1. polar Pca2₁ Hf0.5Zr0.5O2 with cation-site V and anion-site N fractions of 6.25% and 3.12% respectively, σ = 0, single SQS configuration, Hf15Zr15V2O62N2: r2SCAN+rVV10 effective coordination of V atoms 3.8, d_mean(V), bond length 1.830 angstrom, effective coordination of Hf atoms 6.6, d_mean(Hf), bond length 2.126 angstrom, effective coordination of Zr atoms 6.6, d_mean(Zr), bond length 2.140 angstrom